Calculated properties

Calculations on the gas-phase reaction TaF4(NMe2) → TaF3(NMe2) + F with a collision-limit estimate on r2SCAN-D4//PBE0-D3(BJ) (remark: not checked against measurements) yield a maximum possible log10 k∞ at 200 °C, k∞ in s⁻¹ of -47.6, a maximum possible log10 k∞ at 300 °C, k∞ in s⁻¹ of -36.3 and a maximum possible log10 k∞ at 400 °C, k∞ in s⁻¹ of -28.3. Calculations on the gas-phase reaction Ni(mmp)2 → Ni(mmp) + mmp (mmp: 1-methoxy-2-methyl-2-propoxo) with a collision-limit estimate on ωB97M-V//PBE0-D3(BJ) (remark: not checked against measurements) yield a maximum possible log10 k∞ at 200 °C, k∞ in s⁻¹ of -24.8, a maximum possible log10 k∞ at 300 °C, k∞ in s⁻¹ of -16.8 and a maximum possible log10 k∞ at 400 °C, k∞ in s⁻¹ of -11.1.